Computed values

Ba-doped polar orthorhombic HfO2 (Pca2₁) with Ba on 3.12% of cation sites and charge-compensating vacancies on 1.56% of O sites, film orientation (111), -3% biaxial strain, Hf31BaO63 simulation cell, one quasi-random structure; DFT-PBEsol (remark: not checked against measurements); calculated energy gap (counting any defect levels) 3.83 eV
free-standing (100) slab of polar orthorhombic (Pca21) HfO2 with 6 cation layers, polar axis c, 1×2 cell, bare, doped with 1 Ti for Hf per 51 Å² cell, dopants in the second cation layer; r2SCAN+rVV10 (remark: this method missed its lab check; the doped film is only metastable with the dopants in the middle); dopant segregation energy from the center of the film (negative when segregation is favored) -0.129 eV per Ti
NH3-mediated Si–O bond scission in the SiO2 model cluster Si(OSiH3)2(OH)-OSiH3 in water, 3 extra explicit H2O, [etchant] = 1 M, associative pathway; PBE0-D3(BJ)/SMD//B3LYP-D4 (remark: this method missed its lab check); free energy of adduct intermediate IM3 with respect to the isolated reactants at 25 °C 100.3 kJ/mol; free energy ΔG of the fourth reaction intermediate referenced to infinitely separated reactants (adduct, 25 °C) 100.8 kJ/mol; G_rel of the 4th TS (Si–O bond-breaking step, 25 °C, separated reactants as reference) 101.5 kJ/mol; G(product complex) − G(separated reactants) at 25 °C 54.1 kJ/mol
cyclo[C(CHCH3)CHCHCHCH]* + * → cyclo[C(CHCH2)CHCHCHCH]* + H* over Ru(10-11); harmonic transition-state theory on optB88-vdW//rev-vdW-DF2 (remark: the same calculation in rev-vdW-DF2 missed its lab check on barriers); log10(k_1/s⁻¹), forward step, T = 200 °C 9.7; log10(k_1/s⁻¹), forward step, T = 300 °C 10.3; log10(k_1/s⁻¹), forward step, T = 400 °C 10.7; log10 of the reverse reaction rate per site in s⁻¹ at unit coverages and 300 °C 6.1; log10 of the reactive sticking coefficient at 300 °C 0.0